{"formula": "Ti2AlN (titanium aluminum nitride)", "sg": "P6_3/mmc, #194", "case": "tantalum diffusion via vacancies, replacing aluminum, with an aluminum-site vacancy as its partner", "xc": "optB86b-vdW on r²SCAN geometries", "remark": "not checked against measurements; activation energies built on it missed their lab check", "migration barrier within the (001) plane [eV]": 0.87, "highest transition-state energy among the impurity hops, referenced to the ground-state impurity–vacancy complex [eV]": 0.83}
{"formula": "H_i migration along the (113) twin boundary of C54-phase TiSi2", "case": "axis convention a < b < c (shortest to longest)", "xc": "RPBE", "remark": "not checked against measurements", "barrier height for diffusive migration along [1-10] [eV]": 0.84, "migration barrier in the plane, perpendicular to [1-10] [eV]": 0.86, "migration barrier along the easiest direction, referenced to bulk [eV]": 0.46, "migration barrier in the easiest direction minus the bulk's, plus the segregation energy [eV]": -0.11}
{"formula": "Rh-Al compound RhAl", "sg": "Pm-3m, #221", "case": "gold diffusion via vacancies, replacing aluminum, with an aluminum-site vacancy as its partner", "xc": "optB86b-vdW on r²SCAN geometries", "remark": "not checked against measurements; activation energies built on it missed their lab check", "3D migration barrier [eV]": 2.48, "highest transition-state energy among the impurity hops, referenced to the ground-state impurity–vacancy complex [eV]": 2.48}
{"formula": "diffusion of the pair of substitutional S and a vacancy on Sc sites along the Σ5 (210)[001] symmetric tilt grain boundary in L12 Al3Sc", "xc": "r²SCAN", "remark": "not checked against measurements; a path might leave an antisite behind; a lower path may exist", "barrier height for diffusive migration along [1-20] [eV]": 2.27}
{"formula": "diffusion of the pair of substitutional S and a vacancy on Si sites along the (103)[010] symmetric tilt grain boundary in C11b WSi2", "xc": "r²SCAN", "remark": "not checked against measurements", "barrier height for diffusive migration along [010] [eV]": 1.95, "barrier height for diffusive migration along [-301] [eV]": 2.47, "migration barrier along the easiest direction, referenced to bulk [eV]": 0.67, "migration barrier in the easiest direction minus the bulk's, plus the segregation energy [eV]": -0.56}
{"formula": "Ti5Si3 (titanium silicide)", "sg": "P6_3/mcm, #193", "case": "migration of the magnesium interstitial", "xc": "r²SCAN", "remark": "not checked against measurements", "energy barrier for migration parallel to [001] [eV]": 0.97, "upper bound on the migration barrier for three-dimensional diffusion [eV]": 3.57, "dissolution energy of Mg at the rate-limiting saddle point (reference: bulk magnesium) [eV]": 3.82}
{"formula": "ZrB2 (zirconium boride)", "sg": "P6/mmm, #191", "case": "migration of the manganese interstitial", "xc": "optB86b-vdW on r²SCAN geometries", "remark": "not checked against measurements", "migration barrier within the (001) plane [eV]": 1.14, "3D migration barrier [eV]": 1.49, "E_int − E_min, with E_int for the true interstitial and E_min for the lowest-energy form, on a host site [eV]": 0.53, "direct interstitial hopping barrier (no intermediate substitutional configuration) [eV]": 0.61}
{"formula": "diffusion of the N self-interstitial along the Σ7 (21-30) twin boundary in WC-type TaN", "xc": "RPBE", "remark": "not checked against measurements", "barrier height for diffusive migration along [0001] [eV]": 1.10, "barrier height for diffusive migration along [4-510] [eV]": 3.44, "migration barrier along the easiest direction, referenced to bulk [eV]": -1.32, "migration barrier in the easiest direction minus the bulk's, plus the segregation energy [eV]": -6.40}